Calculated properties

At the DFT-r2SCAN level, Mn3HgTe4 [Pm] (remark: not the ground state) shows a mean bond length between the Mn site and its 4 nearest neighbours of 2.757 angstrom.
According to DFT-r2SCAN, ordered MnS0.75Se0.25 [Cm] (remark: not the ground state) has a mean bond length between the Mn site and its 4 nearest neighbours of 2.475 angstrom.
According to DFT-HSE06, Ag2MnSiS3Se [Cm] has a mean bond length between the Mn site and its 4 nearest neighbours of 2.502 angstrom.
According to DFT-PBEsol, CdMn4Se4Te [Cm] (remark: not the ground state) has a mean bond length between the Mn site and its 4 nearest neighbours of 2.565 angstrom.